{"compound": "the reaction MoCl5* → MoCl4* + Cl* on Mo(110) precovered with 23.2 B per nm²", "system": "1.12 nm² cell", "method": "harmonic transition-state theory on optB88-vdW//rev-vdW-DF2", "remark": "the same calculation in rev-vdW-DF2 missed its lab check on clean surfaces' barriers; an adsorbed state may be short-lived; the saddle is mainly another motion than the bond's breaking; further bonds break past the saddle", "log10(k_rev/s⁻¹) at 300 °C, per site at unit coverages": -14.9}
{"compound": "the reaction Ti(CH3)Cl3* → Ti(CH3)Cl2* + Cl* on Si-terminated C54-TiSi2(111)", "method": "harmonic transition-state theory on optB88-vdW//rev-vdW-DF2", "remark": "the same calculation in rev-vdW-DF2 missed its lab check on barriers; a pose that displaces a surface atom is lower", "log10(k_rev/s⁻¹) at 300 °C, per site at unit coverages": 8.9}
{"compound": "the reaction SiH3OC(CF3)(CHC(CF3)(O))* → SiH2OC(CF3)(CHC(CF3)(O))* + H* on Ir(211)", "method": "harmonic transition-state theory on optB88-vdW//rev-vdW-DF2", "remark": "the same calculation in rev-vdW-DF2 missed its lab check on barriers; a pose with a barely broken bond is lower; it probably has a faster way to split; the saddle is mainly another motion than the bond's breaking", "log10(k_rev/s⁻¹) at 300 °C, per site at unit coverages": -2.1}
{"compound": "reaction Ru(cod)(CO)3* → Ru(cod)(CO)2* + CO* on Ru(0001)", "system": "cod: 1,5-cyclooctadiene", "method": "harmonic transition-state theory on rev-vdW-DF2", "remark": "this method missed its lab check on barriers; the saddle is mainly another motion than the bond's breaking", "log10(k_rev/s⁻¹) at 300 °C, per site at unit coverages": 7.8, "log10 of the reactive sticking coefficient at 300 °C": 0.0}
{"compound": "the reaction Mo(HF)(NH)F5* → Mo(NH)F5* + HF* on Mo/N-terminated β-Mo2N(001)", "method": "harmonic transition-state theory on r2SCAN+rVV10//rev-vdW-DF2", "remark": "the same calculation in rev-vdW-DF2 missed its lab check on barriers; may include the slab's own magnetism; only an estimate, as no saddle converged", "log10(k_rev/s⁻¹) at 300 °C, per site at unit coverages": 9.6}
{"compound": "loss of one H atom from adsorbed BH2Cl to the Rh(211) surface, leaving BHCl* and H*", "method": "harmonic transition-state theory on RPBE//rev-vdW-DF2", "log10(k_rev/s⁻¹) at 300 °C, per site at unit coverages": 9.7, "log10 of the reactive sticking coefficient at 300 °C": 0.0}
{"compound": "the reaction SiIOH* → SiOH* + I* on Si-terminated hexagonal MoSi2(10-11)", "method": "harmonic transition-state theory on optB88-vdW//rev-vdW-DF2", "remark": "the same calculation in rev-vdW-DF2 missed its lab check on barriers; the surface itself rearranges; the saddle has no imaginary mode on a rigid slab; the barrier may be too low, as DFT didn't follow the whole path", "log10(k_rev/s⁻¹) at 300 °C, per site at unit coverages": 5.8}
{"compound": "Al(C2H5)3Cl* + TaCl4* → Al(C2H5)2Cl* + Ta(C2H5)Cl4* step on the (110) surface of Al3Ta with Al termination", "method": "harmonic transition-state theory on optB88-vdW//rev-vdW-DF2", "remark": "the same calculation in rev-vdW-DF2 missed its lab check on barriers; the surface itself rearranges", "log10(k_rev/s⁻¹) at 300 °C, per site at unit coverages": 1.8}